First-principles data

bare Ni(111), etch step CF4(g) → CF3 (on 1 Ni) + F (on 3 Ni) (CF4 breaking its C-F bond), 0.83 nm² cell by r²SCAN+rVV10 → Bader charge of the reacting Ni at the TS 0.13 e, Bader charge of the reacting C at the TS 2.22 e, Bader charge of the reacting F at the TS -0.66 e
bare Co(0001), reaction Ni(CO)4 → Ni(CO)3* + CO* (dissociative adsorption), 0.84 nm² cell by r²SCAN+rVV10 → net Bader charge of the reacting Ni atom at the saddle point 0.45 e, net Bader charge of the reacting C atom at the saddle point 0.76 e